Formula & Space group & System & Functional & Remark & Result \\
\hline
LiB13C2 (011) & Imma & Li-terminated, with 2 B beneath, from the bulk band edges & DFT-HSE06 & - & ionization energy 4.98 eV \\
YScO4 & Cm & N replacing O, position 2a, x/a = 0.78, y/b = 0, z/c = 0.66 & r2SCAN with HSE06 band edges & - & zero phonon line (electron capture at charge 0) 2.96 eV; relaxation energy (electron capture at charge 0) 1.09 eV; mean phonon energy (electron capture at charge 0) 79 meV; lower bound on the Huang Rhys factor (electron capture at charge 0) 13.9; classical barrier to nonradiative capture (electron capture at charge 0) 0.79 eV; emission peak if radiative (electron capture at charge 0) 1.86 eV \\
MoCrTe4 & P1 & - & r2SCAN+rVV10 & - & magnetisation 0.008 T; spin polarisation at Fermi level -22 % \\
Sn2ZnY & P4/nmm & neutral vacancy on the Zn sublattice, Zn-rich limit & DFT-r2SCAN & - & unrelaxed formation energy 0.76 eV \\
SrLiP (10-11) & P63/mmc & terminated by a half-occupied layer of Sr, with Li beneath, from the bulk band edges & DFT-HSE06 & - & ionization energy 2.62 eV \\
In2Zr4N & I41/amd & neutral vacancy on the N sublattice, N-rich limit & DFT-r2SCAN & - & unrelaxed formation energy 4.33 eV; change of net moment 0.0 μB \\
aluminum arsenide (AlAs) & - & Au interstitial migration, 1+ charge state & RPA+ on r2SCAN's orbitals & - & migration barrier (in all three dimensions) 0.22 eV \\
C3H6KO7P (100) & P212121 & terminated by KHO (out of KHO2), with HO, HO (out of HC2O), a half-occupied layer of O, P, 2 C (out of HC2O), O, H, O (out of KHO2) and H2C beneath, from the bulk band edges & DFT-HSE06 & - & ionization energy 6.47 eV \\
CdCu2GeSe2S2 & Fmm2 & Sb replacing Ge & r2SCAN with HSE06 band edges & - & unpaired electrons (charge +1) 0.00; unpaired electrons (charge 0) 1; unpaired electrons (charge -1) 0.00 \\
MnFe4SiB2 & I4/mcm & (101) surface, ending in half a plane of Si over Fe & DFT-r2SCAN & - & moment within spheres of topmost atoms (Fe) 2.71 μB; moment within spheres of topmost atoms (Mn) 3.23 μB \\
cubic Y2O3 & Ia-3 & F on O's site next to Hf on Y's site & DFT-r2SCAN & - & metastable transition level above valence band (+2/+1) 3.94 eV; metastable transition level above valence band (+1/0) 3.86 eV \\
Al2CuAgSe4 & I-42m & H interstitial defect & DFT-HSE06 & - & transition level above valence band (+1/-1) 0.86 eV; transition level below conduction band (+1/-1) 0.89 eV \\
lithium scandium tetrafluoride (LiScF4) & I41/a & (112) face, F-terminated, with F and F beneath, from the bulk band edges & DFT-HSE06 & - & electron affinity 1.87 eV \\
DyRbS2 & R-3m & N replacing S & r2SCAN+rVV10 with HSE06 band edges & - & zero phonon line (electron capture at charge 0) 2.37 eV; relaxation energy (electron capture at charge 0) 0.80 eV; mean phonon energy (electron capture at charge 0) 24 meV; lower bound on the Huang Rhys factor (electron capture at charge 0) 33.5; classical barrier to nonradiative capture (electron capture at charge 0) 0.77 eV; emission peak if radiative (electron capture at charge 0) 1.57 eV \\
Tm3Os & Pnma & (100) surface, ending in 2 Tm over Os & DFT-r2SCAN & - & tensile surface stress averaged over directions 1.1 N/m \\
Nb5ZrC5 (010) & C2/m & Nb5ZrC5-terminated, with Nb5ZrC5 beneath & DFT-r2SCAN & - & tensile surface stress averaged over directions 2.4 N/m \\
alpha-zinc pyrovanadate & C2/c & vanadium-on-Zn antisite defect, in the growth limit that most favours this defect & r2SCAN with HSE06 band edges & - & formation energy with Fermi level at valence band top (charge +3) -5.39 eV; formation energy with Fermi level at valence band top (charge +2) -4.39 eV; formation energy with Fermi level at valence band top (charge +1) -2.34 eV; formation energy with Fermi level at valence band top (charge 0) 0.78 eV \\
ZnTi3N & Pm-3m & dilute solid solution of gallium & DFT-r2SCAN & it replaces Zn & heat of solution at saturation 0.40 eV; change of volume 0.1 Å³ per solute atom \\
Zn2MgF6 (100) & P42/mnm & terminated by 3 F, with MgZn2 beneath & DFT-r2SCAN & - & surface energy 0.72 J/m2 \\
Sn4Cu9Sr (110) & I4/mcm & Sn-terminated, with Cu beneath & DFT-r2SCAN & - & work function 4.55 eV \\
MoGd2O6 (110) & C2/c & O-terminated, with O, O, Mo, 2 O, Gd and O beneath & DFT-r2SCAN & - & tensile surface stress averaged over directions 0.6 N/m \\
chalcopyrite-type ZGP & - & Zn-on-Ge antisite defect & r2SCAN with HSE06 band edges & - & unpaired electrons (charge 0) 0.00; unpaired electrons (charge -1) 1; unpaired electrons (charge -2) 0.00 \\
hexagonal tantalum diboride & - & dilute solid solution of zinc & DFT-r2SCAN & it replaces Ta; with a chemical potential of -1.32 eV for the replaced atom & heat of solution from its element 1.30 eV \\
h-BN & P63/mmc & As on N's site & DD-RSH-CAM & - & transition level above valence band (-1/-2) 6.40 eV; transition level below conduction band (-1/-2) 0.34 eV \\